Simulation summary

We ran PBEsol+D3 on Ga2BP3 in Cmc21 and found that its E_f is -0.33 eV per atom.

When orthorhombic Cu₃VS₂Te₂ in Cmm2, #35 is calculated with r²SCAN, the E_f is -0.52 eV per atom.